{"formula": "BiSbS3", "case": "sheet", "xc": "rSCAN", "remark": "doubtful: it includes the strain energy of another functional's geometry", "mixing energy relative to isostructural Sb₂S₃ and Bi₂S₃ sheets [meV atom⁻¹]": 10.43}